Computed values

Compound; Space group; Functional; Mean Bader charge on palladium atoms [e]; Mean Bader charge on copper atoms [e]; Mean Bader charge on gold atoms [e]
Pd3Cu4Au; P4/mmm, tetragonal; DFT-r2SCAN; -0.26; 0.28; -0.34